Calculated properties

According to r²SCAN, the (112) surface of TiPt12In3 (space group P4/mmm) has a surface energy of 1.79 J/m2.
According to r²SCAN, the (02-3) surface of La8BiSc7O24 (space group P-1) has a surface energy of 1.03 J/m2.
At the r²SCAN+rVV10 level, CuGeAsTe(101) (space group I212121) shows a surface energy of 0.65 J/m2.
According to r²SCAN, the (11-20) surface of Sc3Ni2Al4 (space group P-6) (no spin) has a surface energy of 1.70 J/m2.
According to r²SCAN, ZrHf5C5(10-1) (space group Cm) has a surface energy of 1.98 J/m2.
According to LDA, AgLa(221) (space group Pm-3m) (remark: perhaps lowered by a distortion) has a surface energy of 1.02 J/m2.
At the r²SCAN level, the (1-20) surface of La17FeSn6O36 (space group P1) (remark: perhaps lowered by a distortion) shows a surface energy of 0.70 J/m2.
At the r²SCAN level, the (0001) surface of Sr6P3N (space group R-3) (remark: may be polar) shows a surface energy of 0.65 J/m2.
At the r²SCAN+rVV10 level, the (10-2) surface of NbSe3 (space group P21/m) (remark: perhaps lowered by a distortion) shows a surface energy of 0.33 J/m2.
According to r²SCAN+D4, Ta3S2(001) (space group I4/mmm) has a surface energy of 0.21 J/m2.
At the r²SCAN level, CuNi2Y2(013) (space group Immm) (ISPIN = 1) shows a surface energy of 1.31 J/m2.
According to r²SCAN, MoW6(21-30) (space group R-3) has a surface energy of 3.63 J/m2.
According to r²SCAN, SnLaO(100) (space group P4/nmm) has a surface energy of 0.74 J/m2.
At the r²SCAN+D4 level, HgAgBr3(010) (space group C2/m) shows a surface energy of 0.13 J/m2.
According to r²SCAN+rVV10, GaCoFe3(11-23) (space group R-3m) has a surface energy of 2.56 J/m2.
At the GGA-PBEsol level, the (31-40) surface of MoTe (space group P63/m) shows a surface energy of 0.06 J/m2.